1. Ti2CSn (R-3m): r2SCAN formation energy -0.79 eV per atom
2. ScCo2Sn (Fm-3m): r2SCAN magnetic moment 0.29 μB per atom; vs measured: saturation moment per atom = 0.255 μB (at 4.2 or 5 K)